Calculated properties

the Nb-Co-Ni-Al compound NbCoNi2Al4 (space group #123) was studied in MS-B86bl, where its magnetic moment per atom equals 0.16 μB per atom.
Within HSE06 hybrid DFT, CmPd3 (space group #221) (uniaxially strained by -1.5% along [110]) is found to have a magnetic moment per atom of 0.00 μB per atom.